Compound, Space group, Functional, Density of states within about 0.4 eV of the Fermi level [states/eV per atom]
tetragonal Ti₂Ge, P4/nmm, optB86b-vdW, 0.923
Zr4Co3RuSi4, P-1, BEEF-vdW, 0.602